{"compound": "monoclinic hafnium(IV) oxide", "system": "carbon at the hafnium position", "method": "r2SCAN with HSE06 band edges", "remark": "such peaks were too low in GaN", "peak emission energy E_em for hole capture at charge -2 (if radiative) [eV]": 1.28}